reaction TiCl* + H* → Ti* + HCl* on Si/Ti-terminated C54-TiSi2(131) (axes a < b < c)
functional: optB88-vdW//rev-vdW-DF2
remark: the same calculation in rev-vdW-DF2 missed its lab check; freeing the products takes more than this barrier; no saddle, and the path may rise further; a reactant or product has no intact minimum
maximum energy along the proposed reaction path, relative to the separately adsorbed reactants: 2.14 eV

the aqueous cleavage of the Si-N bond of Si(NH2)3-NHSiH3 (a cluster model of silicon nitride) by acetic acid, 3 further explicit waters, etchant at 1 mol/L, associative path
functional: LC-ωPBE-D3(BJ)/SMD//B3LYP-D4
remark: this method missed its lab check; probably overstates the barrier, as another protonated group would leave first; ωB97M-V's Si-N barriers are far below those from measured etch rates
Gibbs free energy of activation ΔG‡ at 25 °C for the greatest climb from the reactants or any previously reached minimum (whether or not on the path): 90.5 kJ mol⁻¹
log10 of the reaction rate per bond in 1/s from the Eyring equation at 25 °C with 1 M etchant: -3.1

TiN(100) (clean surface), Hf atom (bonded to 4 Cl, and to N of the surface) of intact adsorbed HfCl4, coverage 0.86 per nm²
functional: r²SCAN ΔSCF on r²SCAN+rVV10 geometries
remark: its lab check passed, but had no case like this; its calibration, in a metal, may not carry over; less sure for a transition metal in a compound
EB(Hf 4f7/2) (EF = 0, calibrated to one experimental line): 16.02 eV

W (#229), step running along the [1-10] direction on the (110) facet, unreconstructed, one layer high
functional: RPBE on rescaled PBEsol geometries
remark: the same calculation in r2SCAN+rVV10 missed its lab check
step energy anisotropy β(this step)/β(step ∥ [1-11]): 1.15
E_step per unit length (extrapolated to L → ∞ from terrace widths L = 4.7–14.2 Å): 205.0 meV/Å

AlMe3 adsorbed on hydroxylated β-Ga2O3(010), with 5.8 terminal OH and 5.8 bridging OH per nm², coverage 0.73 per nm², reacted: split into AlC2H6 (on O) and CH3 (on Ga), 1 Al-C bond opened
functional: RPBE-D3//r²SCAN+rVV10
remark: not checked against measurements; counts from the monomer, though the vapour can be largely dimers; other products may be lower
adsorption energy of the reacted state relative to the gas-phase molecule (negative if exothermic): -2.11 eV

bare RuAl(110), surface Al atom (bonded to 6 Ru and 3 Al, and to O of the adsorbate; 0.1 Å above the adsorbate-free surface's top heavy atom) beside reacted MoOCl4 (split into Cl3MoO (on Al and Ru) and Cl (on Al and Ru)), coverage 1.00 per nm²
functional: PBEsol ΔSCF on r²SCAN+rVV10 geometries
remark: its lab check passed, but had no case like this; other products may be lower
XPS chemical shift of Al 2p3/2 from the substrate component: 0.54 eV

amorphous SiOₓ with x = 1.75 (modelled as Si40O70), reaction Si-O + HF → Si-F + H-O of one molecule with one Si-O bond, at one 1.63 Å bond picked for a low product, with the attacked Si bonded to 4 O, and the leaving O to 2 Si at an angle of 139° to the bond
functional: r²SCAN on r²SCAN+rVV10 geometries
remark: the same calculation in r2SCAN+rVV10 missed its lab check on reaction energies; the glass is a bond-switching model
net reaction energy E_rxn (reference: molecule in vacuum and empty glass matrix, negative values favorable): -0.88 eV

HfSiO4 (I41/amd), P on Si's site, in its lowest form at each charge
functional: HSE
remark: not checked against measurements
(+1/-1) charge transition level above the VBM at -1.5% hydrostatic volume change: 5.816 eV
(+1/-1) charge transition level above the VBM at +1.5% hydrostatic volume change: 5.672 eV
(+1/-1) charge transition level above the VBM at -2% biaxial strain in the (001) plane: 5.763 eV
(+1/-1) charge transition level above the VBM at +2% biaxial strain in the (001) plane: 5.716 eV
defect level E(+1/-1) − Ev in the most stable orientation, uniaxially stressed along [100] to -1% strain: 5.747 eV
defect level E(+1/-1) − Ev in the most stable orientation, uniaxially stressed along [100] to +1% strain: 5.741 eV